DFT results

r2SCAN predicts that the (100) facet of AgYSb2 [P4/nmm, #129] (AgYSb2 termination above AgYSb2) has an azimuthally averaged tensile surface stress of 0.7 N/m.

HSE06 gives the (310) facet of GaCu2YSr2O7 [Ima2, #46] (Cu termination above SrO2, from the bulk band edges) an E_vac − E_CBM of 3.3 eV.

r²SCAN with HSE06 band edges predicts that Zn on Ca's site in Ca2ZnO3 [Cmc21] (in the growth that favours it most) has a formation energy in the 0 charge state with the Fermi level at the valence band maximum of 0.11 eV.

DD-RSH-CAM gives a Sb vacancy in Au3K3Sb2 [R-3m, #166] an ε(+/0) − E_v of 1.56 eV and an E_c − ε(+/0) of 0.01 eV.

r2SCAN gives ordered Ga0.75Al0.25P [P-43m, #215] an Al–P nearest-neighbor distance of 2.36 Å and a Ga–P nearest-neighbor distance of 2.36 Å.

r²SCAN+rVV10 with HSE06 band edges gives Se on In's site in AgIn5Se8 [P-42m] (site 4m at 0 0.5 0.25) an emission linewidth at 300 K for hole capture by the -1 charge state of 0.30 eV.

r2SCAN gives a substitutional Al impurity at the Si site neighboring a substitutional Al impurity at the Si site in zircon-type ZrSiO4 an ε(0/2−) − E_v of 0.26 eV.

HSE06 gives the (110) surface of K3O(NO2) [I4cm] (ending in O over K2O2N2, from the bulk band edges) a valence band maximum below the vacuum level of 3.4 eV.

r2SCAN gives the (010) facet of BiPd3 [Pmma, #51] (a half-occupied layer of PdBi termination above 2 Pd) an outward relaxation of surface Pd atoms relative to the slab center of -0.30 Å and an outward relaxation of surface Bi atoms relative to the slab center of -0.17 Å.

r2SCAN predicts that the (101) facet of BePd2 [I4/mmm, #139] (Pd termination above Be) has an E_surf of 1.9 J/m^2.

r²SCAN+rVV10 predicts that the (10-14) facet of ordered Sr0.5Ca0.5Se [R-3m, #166] (SrCaSe2 termination above SrCaSe2) has an E_surf of 0.5 J/m^2.

r2SCAN predicts that the (10-11) facet of GaGeO3 [P-31m, #162] (O termination above Ga) has an azimuthally averaged tensile surface stress of 0.8 N/m.

HSE06 predicts that a substitutional Si impurity at the Ga site neighboring a substitutional Cd impurity at the Ga site in GaP has a total magnetization for charge state q = 0 of 0 μB.

r2SCAN predicts that the (210) surface of HfCuGe [Pnma] (ending in Ge over Hf) has an azimuthally averaged tensile surface stress of 2.7 N/m.

DD-RSH-CAM gives Ba on the Ag site in AgBaSF [P4/nmm, #129] (remark: further charges may be stable) an ε(+/−) − E_v of 3.09 eV and an E_c − ε(+/−) of 0.27 eV.

r²SCAN with HSE06 band edges predicts that Ca on Ag's site in CaAg2O4 [I41/a] (remark: further charges may be stable) has a number of unpaired electrons in the 0 charge state of 1 and a number of unpaired electrons in the -1 charge state of 0.00.

PBE0 predicts that Ag on Zn's site next to Na on Zn's site in wurtzite ZnO [P63mc] (remark: a level of Na_Zn may be missing) has a binding energy E_b (isolated defects minus complex) for Ag_{Zn} (q = +1) + Na_{Zn} (q = -1) → (Ag_{Zn}-Na_{Zn}) (q = 0) of 0.59 eV, a binding energy E_b (isolated defects minus complex) for Ag_{Zn} (q = 0) + Na_{Zn} (q = -1) → (Ag_{Zn}-Na_{Zn}) (q = -1) of 0.20 eV and a binding energy E_b (isolated defects minus complex) for Ag_{Zn} (q = -1) + Na_{Zn} (q = -1) → (Ag_{Zn}-Na_{Zn}) (q = -2) of -0.50 eV.

r²SCAN+rVV10 with HSE06 band edges predicts that a native Rb interstitial in B1 RbH (chemical potentials set by the host's decomposition products) has a formation energy in the +1 charge state with the Fermi level at the valence band maximum of -0.71 eV and a formation energy in the 0 charge state with the Fermi level at the valence band maximum of 3.06 eV.

r²SCAN+rVV10 gives the (10-1) facet of AlBiS3 [P2_1/c, #14] (S termination above S and S) an outward relaxation of surface S atoms relative to the slab center of 0.11 Å.

r2SCAN gives the (001) facet of ordered Sr0.5Ca0.5O2 [C2/m, #12] (O termination above Ca, from the bulk band edges) an E_vac − E_CBM of 1.3 eV.

r²SCAN+rVV10 with HSE06 band edges predicts that a substitutional vanadium impurity at the W site in 2H-WS2 [P6_3/mmc, #194] has an ε(0/−) − E_v of 0.09 eV and an E_c − ε(0/−) of 1.48 eV.

r2SCAN gives Bi15YO24 [Pm, #6] a formation energy from the elements of -1.4 eV per atom.

r²SCAN with HSE06 band edges gives an interstitial H atom in Ta3Ba2CsO10 [P4/mmm, #123] (optimal growth conditions for forming the defect) an E_form (E_F at midgap) of -0.51 eV.

r²SCAN with HSE06 band edges gives a substitutional C impurity at the Sb site in Cu3Tb3Sb4 [I-43d, #220] (remark: 4f levels left out) an ε(0/−) − E_v of 0.35 eV and an E_c − ε(0/−) of 0.23 eV.